Simulation summary

## CaAuZn$_{2}$Ge (I4mm)
rMS-RPBEl results
density of states N(E) averaged over approximately E$_{F}$ ± 0.2 eV: 0.335 states/eV per atom

## CaSc$_{2}$In$_{3}$ (P4/mmm)
r2SCAN results
density of states N(E) averaged over approximately E$_{F}$ ± 0.2 eV: 0.682 states/eV per atom
direction-averaged ω$_{p}$: 3.364 eV
Drude ħω_p (ab-plane component): 3.733 eV
intraband plasma energy for polarisation parallel to the c axis: 2.467 eV
directionally averaged resistivity–mean free path product: 19.89 10⁻¹⁶ Ω m²
basal-plane ρλ: 16.26 10⁻¹⁶ Ω m²

## Ta$_{3}$Ni (P4/mmm)
r2SCAN results
density of states N(E) averaged over approximately E$_{F}$ ± 0.2 eV: 0.945 states/eV per atom
mean Fermi speed: 3.891 10⁵ m/s

## Zr$_{2}$AuGa (P4/mmm)
LDA results
density of states N(E) averaged over approximately E$_{F}$ ± 0.2 eV: 0.771 states/eV per atom
mean Fermi speed: 4.184 10⁵ m/s

## PdAu$_{2}$Zn (I$\bar{4}$m2), on the lattice of NiAu2Zn
HSEsol results
density of states N(E) averaged over approximately E$_{F}$ ± 0.2 eV: 0.192 states/eV per atom
mean Fermi speed: 13.62 10⁵ m/s

## SrNiRuGe$_{2}$ (I$\bar{4}$m2)
HISS results
density of states N(E) averaged over approximately E$_{F}$ ± 0.2 eV: 0.212 states/eV per atom

## Sr$_{2}$CoIrIn$_{4}$ (Amm2)
vdW-DF2 results
remark: doubtful: it relaxed to a cell whose proportions differ from the given one's by over 8%
density of states N(E) averaged over approximately E$_{F}$ ± 0.2 eV: 0.690 states/eV per atom

## C15 NbCr$_{2}$ (Fd$\bar{3}$m), -1.2% uniaxial strain along [110]
AM05 results
density of states N(E) averaged over approximately E$_{F}$ ± 0.2 eV: 1.172 states/eV per atom

## Y$_{3}$LuB$_{4}$ (Cm), -0.8% biaxial strain in the (001) plane
MS-B86bl results
density of states N(E) averaged over approximately E$_{F}$ ± 0.2 eV: 0.621 states/eV per atom
strain energy per atom: 1.569 meV per atom
half-trace of the in-plane stress tensor (compression negative): -1.617 GPa

## GdIr$_{2}$Ga$_{2}$ (I4/mmm), +2% uniaxial strain along [001], other dimensions held
MS-B86bl results
density of states N(E) averaged over approximately E$_{F}$ ± 0.2 eV: 0.496 states/eV per atom
spin polarisation near the Fermi level: -9.36 %
maximum atom-resolved spin moment: 6.892 μB
strain energy per atom: 4.434 meV per atom
uniaxial stress σ (positive in tension): 3.809 GPa

## CuZnIn$_{2}$ (P6$_{3}$/mmc)
r2SCAN results
density of states N(E) averaged over approximately E$_{F}$ ± 0.2 eV: 0.335 states/eV per atom

## YNi$_{2}$B$_{2}$C (I4/mmm), -1.2% biaxial strain in the (100) plane
HSE06 results
density of states N(E) averaged over approximately E$_{F}$ ± 0.2 eV: 0.354 states/eV per atom

## Y2Al2Se (R-3m)
r²SCAN+SOC results
density of states N(E) averaged over approximately E$_{F}$ ± 0.2 eV: 0.327 states/eV per atom

## ordered SnS$_{0.5}$Se$_{0.5}$Te (P3m1)
r²SCAN+rVV10 results
remark: doubtful: it relaxed to a cell whose proportions differ from the given one's by over 8%
density of states N(E) averaged over approximately E$_{F}$ ± 0.2 eV: 0.187 states/eV per atom

## La$_{2}$CuAg (R3m)
HSE06 results
density of states N(E) averaged over approximately E$_{F}$ ± 0.2 eV: 1.133 states/eV per atom
mean Fermi speed: 2.202 10⁵ m/s

## ScPdNi$_{4}$ (F$\bar{4}$3m), +3% uniaxial strain along [110], other dimensions held
PBEsol results
density of states N(E) averaged over approximately E$_{F}$ ± 0.2 eV: 1.192 states/eV per atom
strain energy per atom: 10.08 meV per atom
uniaxial stress σ (positive in tension): 8.218 GPa

## Pt$_{2}$CuAl$_{2}$ (P3m1), on the lattice of Ni2CuAl2
HSE06 results
density of states N(E) averaged over approximately E$_{F}$ ± 0.2 eV: 0.332 states/eV per atom

## Ti2PtPd (P4/mmm)
HISS results
density of states N(E) averaged over approximately E$_{F}$ ± 0.2 eV: 0.804 states/eV per atom
mean Fermi speed: 4.552 10⁵ m/s

## Pt$_{2}$InSn (P4/mmm)
LDA results
density of states N(E) averaged over approximately E$_{F}$ ± 0.2 eV: 0.325 states/eV per atom
mean Fermi speed: 8.736 10⁵ m/s

## In3GaNAs3 (R3m)
r2SCAN results
density of states N(E) averaged over approximately E$_{F}$ ± 0.2 eV: 0.110 states/eV per atom

## Al2PAs (R-3m), +1.6% biaxial strain in the (0001) plane
revTPSS results
density of states N(E) averaged over approximately E$_{F}$ ± 0.2 eV: 0.324 states/eV per atom
strain energy per atom: 3.808 meV per atom
half-trace of the in-plane stress tensor (compression negative): 2.237 GPa

## BaPdZnIn (R3m), on the lattice of BaAuZnIn
LDA results
density of states N(E) averaged over approximately E$_{F}$ ± 0.2 eV: 0.598 states/eV per atom
mean Fermi speed: 4.563 10⁵ m/s

## Cd6Si2N (Fm-3m)
LDA results
density of states N(E) averaged over approximately E$_{F}$ ± 0.2 eV: 0.372 states/eV per atom

## Pd$_{3}$In$_{2}$Ge (P6/mmm)
LDA results
density of states N(E) averaged over approximately E$_{F}$ ± 0.2 eV: 0.524 states/eV per atom

## ZrPtRuZn (F$\bar{4}$3m)
WC results
density of states N(E) averaged over approximately E$_{F}$ ± 0.2 eV: 0.158 states/eV per atom
mean Fermi speed: 4.841 10⁵ m/s

## Al$_{4}$N$_{2}$AsSb (Pmm2)
PBEsol results
density of states N(E) averaged over approximately E$_{F}$ ± 0.2 eV: 0.221 states/eV per atom

## Ga3PBi2 (P3m1)
GAM results
density of states N(E) averaged over approximately E$_{F}$ ± 0.2 eV: 0.163 states/eV per atom

## TiV$_{3}$C$_{2}$P$_{2}$ (P3m1)
HSE06 results
density of states N(E) averaged over approximately E$_{F}$ ± 0.2 eV: 0.276 states/eV per atom
Hill shear modulus: 170.4 GPa
VRH-averaged elastic modulus E: 414.5 GPa
elastic stiffness constant C$_{11}$: 411.6 GPa
elastic stiffness constant C$_{12}$: 122.7 GPa
elastic stiffness constant C$_{13}$: 171.1 GPa

## D019 Mg$_{3}$Y
rev-vdW-DF2 results
density of states N(E) averaged over approximately E$_{F}$ ± 0.2 eV: 0.742 states/eV per atom

## ordered PtSe$_{1.5}$Te$_{0.5}$ (P3m1), at 2 GPa
HSE06+D3(BJ) results
density of states N(E) averaged over approximately E$_{F}$ ± 0.2 eV: 0.216 states/eV per atom

## MoRu$_{4}$Co (R3), -0.8% biaxial strain in the (0001) plane
LDA results
density of states N(E) averaged over approximately E$_{F}$ ± 0.2 eV: 1.212 states/eV per atom

## Sr2Pd3Ge (R-3m)
SCAN+rVV10 results
density of states N(E) averaged over approximately E$_{F}$ ± 0.2 eV: 0.441 states/eV per atom